Relaxed structures from a DFT study of one Hf atom on free-standing monolayer 1H-MoTe2 with one Mo vacancy

They can include metastable forms and reference structures, such as a clean host or a free molecule. Learned potentials proposed many of the starting structures, and made any amorphous part.

A slab (HfMo20Te42), relaxed in r2SCAN+rVV10:
63
Lattice="15.928 3.0653 0 -10.6187 12.2614 0 0 0 18" pbc="T T F"
Te 3.536 2.015 7.194
Te 7.066 2.014 7.207
Te -0.006 2.116 7.152
Te -1.78 5.123 7.168
Te 1.778 5.098 7.209
Te 5.305 5.085 7.208
Te 8.847 5.073 7.198
Te 12.402 5.069 7.235
Te -3.538 8.148 7.207
Te 0 8.14 7.205
Te 7.082 8.142 7.207
Te 10.624 8.137 7.205
Te 3.541 8.16 7.194
Te -8.759 11.153 7.153
Te -5.291 11.207 7.207
Te -1.765 11.206 7.202
Te 1.727 11.175 7.161
Te 5.313 11.23 7.236
Te 8.888 11.174 7.164
Te 3.448 14.22 7.187
Te -0.055 14.253 7.164
Mo 5.293 3.036 9
Mo 8.846 3.028 9
Mo 12.26 2.983 9
Mo -1.77 3.145 9
Mo 1.804 3.058 9
Mo -3.529 6.099 9
Mo -0.022 6.098 9
Mo 3.54 6.136 9
Mo 7.088 6.093 9
Mo 10.607 6.095 9
Mo -5.323 9.149 9
Mo -1.765 9.169 9
Mo 1.768 9.175 9
Mo 5.308 9.162 8.999
Mo 8.859 9.173 9
Mo 3.43 12.145 8.999
Mo -3.522 12.226 9
Mo 0.01 12.233 9
Mo 7.185 12.174 8.999
Hf -10.579 12.252 9.001
Mo -7.04 12.252 9
Te 3.536 2.015 10.806
Te 7.066 2.014 10.793
Te -0.006 2.116 10.848
Te -1.78 5.123 10.833
Te 1.778 5.098 10.791
Te 5.305 5.085 10.792
Te 8.847 5.072 10.801
Te 12.402 5.068 10.765
Te -3.538 8.149 10.793
Te 0 8.14 10.795
Te 7.082 8.142 10.792
Te 10.624 8.137 10.795
Te 3.541 8.16 10.806
Te -8.759 11.152 10.846
Te -5.292 11.208 10.793
Te -1.765 11.206 10.798
Te 1.727 11.176 10.838
Te 5.313 11.23 10.762
Te 8.887 11.175 10.835
Te 3.447 14.22 10.812
Te -0.055 14.253 10.835

A slab (HfMo20Te42), relaxed in r2SCAN+rVV10:
63
Lattice="15.928 3.0653 0 -10.6187 12.2614 0 0 0 18" pbc="T T F"
Te 3.517 2.042 7.237
Te 7.062 2.038 7.19
Te 10.59 2.042 7.206
Te -0.002 2.155 7.152
Te -1.781 5.131 7.204
Te 5.306 5.114 7.208
Te 8.842 5.103 7.209
Te 12.387 5.106 7.197
Te 1.778 5.162 7.16
Te -7.034 8.138 7.169
Te -3.539 8.18 7.197
Te -0.006 8.172 7.209
Te 3.543 8.184 7.206
Te 7.085 8.176 7.195
Te 10.623 8.164 7.207
Te -8.761 11.189 7.19
Te -5.262 11.222 7.167
Te -1.767 11.243 7.207
Te 1.733 11.208 7.163
Te 5.306 11.258 7.237
Te 3.444 14.25 7.152
Mo 8.813 3.048 9
Mo -1.81 3.101 9
Mo 5.316 3.067 9
Mo 12.338 3.079 9
Hf 15.877 3.096 9
Mo 1.766 3.193 9
Mo 0.019 6.124 9
Mo 3.522 6.137 9
Mo 7.077 6.145 9
Mo 10.623 6.118 9
Mo -3.545 6.152 9
Mo -5.309 9.199 9
Mo -1.779 9.198 9
Mo 1.764 9.209 9
Mo 5.323 9.187 9
Mo 8.853 9.195 9
Mo -6.965 12.212 9
Mo 0.016 12.248 9
Mo 3.434 12.201 9
Mo 7.184 12.187 9
Mo -3.546 12.262 9
Te 3.517 2.042 10.762
Te 7.062 2.038 10.809
Te 10.59 2.042 10.794
Te -0.002 2.155 10.848
Te -1.781 5.131 10.796
Te 5.306 5.114 10.791
Te 8.842 5.103 10.791
Te 12.387 5.106 10.802
Te 1.778 5.161 10.839
Te -7.034 8.138 10.831
Te -3.539 8.181 10.802
Te -0.006 8.173 10.791
Te 3.543 8.184 10.793
Te 7.085 8.176 10.804
Te 10.623 8.164 10.792
Te -8.761 11.189 10.809
Te -5.261 11.222 10.832
Te -1.767 11.243 10.792
Te 1.733 11.208 10.837
Te 5.306 11.258 10.763
Te 3.444 14.25 10.848

A slab (Mo20Te42, net moment 2 μB), relaxed in r2SCAN+rVV10:
62
Lattice="15.928 3.0653 0 -10.6187 12.2614 0 0 0 18" pbc="T T F"
Te 3.515 2.033 7.22
Te 7.084 2.054 7.207
Te 10.648 2.065 7.192
Te 5.311 5.112 7.205
Te 8.856 5.116 7.207
Te 12.396 5.135 7.188
Te -1.756 5.161 7.176
Te 1.775 5.154 7.175
Te -7.034 8.17 7.181
Te -3.517 8.2 7.206
Te 0.02 8.201 7.207
Te 3.554 8.19 7.205
Te 7.099 8.182 7.21
Te 10.643 8.185 7.204
Te -5.269 11.236 7.172
Te 5.33 11.241 7.188
Te -1.737 11.267 7.209
Te 1.799 11.269 7.192
Te -0.016 2.066 7.284
Te -8.845 11.227 7.283
Te 3.647 14.374 7.272
Mo 5.305 3.069 9
Mo 8.865 3.069 9
Mo 12.381 3.113 9
Mo -1.831 3.162 9
Mo 1.771 3.162 9
Mo 0.016 6.144 9
Mo 3.539 6.144 9
Mo 7.083 6.136 9
Mo 10.632 6.137 9
Mo -3.516 6.158 9
Mo -5.295 9.221 9
Mo -1.748 9.221 9
Mo 1.79 9.222 9
Mo 5.324 9.212 9
Mo 8.883 9.206 9
Mo -7.001 12.22 9
Mo 3.575 12.241 9
Mo 7.122 12.173 9
Mo -3.527 12.268 9
Mo 0.044 12.297 9
Te -0.016 2.066 10.716
Te -8.845 11.228 10.717
Te 3.647 14.374 10.728
Te 3.515 2.033 10.779
Te 7.084 2.054 10.793
Te 10.648 2.065 10.809
Te 5.311 5.112 10.795
Te 8.856 5.115 10.794
Te 12.396 5.135 10.813
Te -1.756 5.161 10.825
Te 1.775 5.153 10.825
Te -7.034 8.17 10.82
Te -3.517 8.2 10.795
Te 0.02 8.201 10.794
Te 3.554 8.19 10.796
Te 7.099 8.181 10.791
Te 10.643 8.184 10.797
Te -5.269 11.236 10.828
Te 5.33 11.242 10.813
Te -1.737 11.267 10.791
Te 1.799 11.269 10.809
